ordered WS1.5Te0.5 in C2/m, No. 12, freestanding sheet, 2-layer slab | rev-vdW-DF2 | IP: 4.52 eV
In2AlAs2Sb in I-4m2, (100) surface, 8.6 Å film | SCAN+rVV10 | IP: 4.83 eV
ordered Rb0.5K1.5NaAs(11-20) slab in P3m1, No. 156, film 8.0 angstroms in thickness | r2SCAN | IP: 2.43 eV
Li-Sr-Bi compound LiSrBi in Pnma, No. 62, (100) surface, film 8.1 angstroms in thickness | HSE06 | IP: 4.06 eV
Ge2PtS2Te2, neutral Ge monovacancy in a sheet, 35-atom simulation cell | r2SCAN (remark: doubtful) | IP: 5.19 eV
ordered ZnS0.75Te0.25(11-20) slab in R3m, No. 160, film 9.8 angstroms in thickness | PBEsol | IP: 5.31 eV
CaAlAsO(11-20) slab in P6_3mc, No. 186, film 7.8 angstroms in thickness | LDA | IP: 4.84 eV
Be2Zn3SSe4(010) slab in Cm, No. 8, film 7.6 angstroms in thickness | HSE06 | IP: 6.48 eV
Sr4PbSe5 in I4/m, (100) surface, 9.8 Å film | HSE06 | IP: 4.62 eV
gadolinium aluminate perovskite(100) slab in Pnma, No. 62, film 5.3 angstroms in thickness | HSE12s | IP: 6.79 eV
Rb2PoCl6(101) slab in I4/m, No. 87, film 6.0 angstroms in thickness | r2SCAN | IP: 6.97 eV
SiSe (silicon monoselenide) in Cmc2_1, No. 36, freestanding sheet, 1L | HISS | IP: 5.57 eV
ordered Cd0.5Zn0.5S(100) slab in Pna2_1, No. 33, film 10.2 angstroms in thickness | HSE06 | IP: 6.59 eV
calcium cadmium iodide (Ca2CdI6) in C2/m, No. 12, freestanding sheet, 2-layer slab | LDA | IP: 6.78 eV
iron niobium oxide (Fe2Nb2O7) in C2/m, No. 12, (010) surface, film 8.1 angstroms in thickness | r2SCAN | IP: 4.85 eV
Li2SrSnSe4 in I-42m, (100) surface, 10.5 Å film | HSE06 | IP: 6.81 eV
ordered HgS0.4Se0.4Te0.2(100) slab in I-4m2, No. 119, film 8.7 angstroms in thickness | vdW-DF3-opt2 | IP: 5.33 eV
NaSbS2 (sodium antimony disulfide), (001) slab, film thickness ~11 Å | HSE06 | IP: 4.91 eV
CaH2PbO2Br2(010) slab in Cm, No. 8, film 5.8 angstroms in thickness | LDA | IP: 6.71 eV
CdI2 (cadmium iodide), Ag on the Cd site in a sheet, substituted fraction x = 1/16 | HISS | IP: 6.85 eV
potassium lithium sulfide (KLiS) in P4/nmm, No. 129, (100) surface, film 12.8 angstroms in thickness | HISS | IP: 4.96 eV
MnTeMoO6, neutral O monovacancy (site 3 of 3) in a sheet, 36-atom simulation cell | PBEsol (remark: doubtful) | IP: 5.55 eV
rubidium beryllium fluoride (RbBeF3) in P2_12_12_1, No. 19, (001) surface, film 6.3 angstroms in thickness | LDA | IP: 7.11 eV
ordered Cd0.6Zn0.4S(100) slab in Imm2, No. 44, film 5.9 angstroms in thickness | r2SCAN | IP: 6.14 eV